{"formula": "the reaction Al(C2H5)3* → Al(C2H5)2* + C2H5* on Al-terminated θ-CuAl2(001) precovered with 2.2 hfac per nm²", "case": "1.83 nm² cell, hfac: hexafluoroacetylacetonate", "xc": "optB88-vdW//rev-vdW-DF2", "remark": "the same calculation in rev-vdW-DF2 missed its lab check on clean surfaces' barriers; the layer rearranges into a lower form than its reference; the barrier may be too high, as the path starts above the reactants' lowest state; the surface itself rearranges; counts from the reactant's rearranged layer; the top may be too high, as its layer is in a higher form than the reactant's; the search may have missed a lower arrangement of the layer; only an estimate, as no saddle converged", "activation barrier from the adsorbed reactant [eV]": 0.42}